Calculated properties

1. SiMe3(NHSiMe3) adsorbed on bare Rh(111), molecular adsorption, coverage 1.01 nm⁻²: r²SCAN+rVV10 (remark: at best metastable, as a reacted form is lower in r2SCAN+rVV10) shortest bond from adsorbate H to surface Rh 1.93 Å, largest change in C-H bond length on adsorption 0.038 Å, largest change in Si-C bond length on adsorption 0.020 Å